Calculated properties

Crystal	Space group	System	Method	Remark	Result
CoPt8	I4/mmm	(110) surface, 11.7 Å film	PBEsol	-	magnetic moment 0.43 μB per atom
AuBi2F12	P-1	-	optB88-vdW	-	density of states within about 0.4 eV of the Fermi level 0.224 states/eV per atom
cubic Ba₂YPdO₆	Fm3̄m, no. 225	neutral point defect V_Pd, calculated in a cell of 40 atoms	PBEsol+DMFT	-	largest lasting moment of a d shell in the paramagnet 0.257 μB; largest instantaneous moment of a d shell 1.225 μB
rhombohedral Ti₂InN	R3̄m, no. 166	-	LDA	-	density of states within about 0.2 eV of the Fermi level 0.629 states/eV per atom; mean Fermi velocity 2.395 10⁵ m/s
tetragonal Ti₂MnIn	P4/mmm, no. 123	(110) face, slab thickness = 6.4 Å	HISS	doubtful: it includes the strain energy of another functional's geometry	surface energy 2.11 J/m²
hexagonal HfMo₂N₃	P6₃22, no. 182	neutral point defect V_Mo (site 2 of 2), 36-atom cell, chemical potentials of the pure elements	HSE06	doubtful: it includes the strain energy of another functional's geometry	formation energy 0.60 eV
LaH2Cl	R-3m	-	HSE06+D3	-	calculated smallest direct gap 3.538 eV
monoclinic Ca₂HgBr₆	C2/m, no. 12	neutral point defect V_Ca, 27-atom cell, chemical potentials of the pure elements	r2SCAN+D4	doubtful: it includes the strain energy of another functional's geometry	formation energy 8.62 eV